DFT results

According to r2SCAN, orthorhombic Ni₆NbSc (space group Pmm2) has an avg. Im ε_inter for λ from 800 to 2500 nm of 46.